Computed values

Formula	Symmetry	Case	Functional	Result
LaCePt8In2	#115	-	DFT-r2SCAN	density of states within about 0.4 eV of the Fermi level 0.958 states/eV per atom; energy of mixing from CePt4In and LaPt4In in the F-43m structure 2.778 meV/atom
Ca3Mg4La	#123	-	DFT-r2SCAN	density of states within about 0.4 eV of the Fermi level 0.892 states/eV per atom
MnFe3Ni4	#10	-	r2SCAN+rVV10	density of states within about 0.4 eV of the Fermi level 0.593 states/eV per atom; spin polarisation near the Fermi level -51.73 %; largest spin moment on one atom 3.613 μB
NbWMo14	#123	V_Mo^× center (site 4 of 5), 32-atom supercell	DFT-PBEsol	density of states within about 0.4 eV of the Fermi level 0.618 states/eV per atom
Ni3Cu3Sn2	Pmmm	-	DFT-r2SCAN	density of states within about 0.4 eV of the Fermi level 0.491 states/eV per atom
Ta3CN2	#187	H_N center (site 1 of 2), substituted fraction x = 1/16	OFR2	density of states within about 0.4 eV of the Fermi level 0.343 states/eV per atom
1T-NbSe2	-	vanadium substituting for niobium, substituted fraction x = 1/9	BEEF-vdW	density of states within about 0.4 eV of the Fermi level 0.510 states/eV per atom; spin polarisation near the Fermi level -0.83 %; largest spin moment on one atom 1.550 μB
PtAu	P4/nmm	neutral Au-on-Pt antisite, 36-atom cell	HISS	density of states within about 0.4 eV of the Fermi level 0.429 states/eV per atom
Zr4Co7Ge6	#229	V_Co^× center (4-fold site), 34-atom supercell	DFT (LDA)	density of states within about 0.4 eV of the Fermi level 0.609 states/eV per atom
CsCl-type TiRu	-	Cd_Ru center, substituted fraction x = 1/16	DFT-PBEsol	density of states within about 0.4 eV of the Fermi level 0.390 states/eV per atom
GaAl3N2As2	Pm	-	r2SCAN+SOC	density of states within about 0.4 eV of the Fermi level 0.031 states/eV per atom
NiAs-type SnCu	#194	As_Cu center, x_As = 25%	DFT-r2SCAN	density of states within about 0.4 eV of the Fermi level 0.388 states/eV per atom